Simulation summary

According to hybrid DFT (HSE06), BaB4O7 (space group No. 31) has a calculated band gap of 8.7 eV.